Computed values

A 2D sheet of InAlS<sub>3</sub> (indium aluminum sulfide) (Cm) (1 layer) was studied in PBE+D3(BJ), where its mean distance to the nearest neighbour equals 2.399 Å, its height between the outermost atoms equals 5.912 Å, its lattice constant a equals 3.661 Å and its lattice constant b equals 6.303 Å.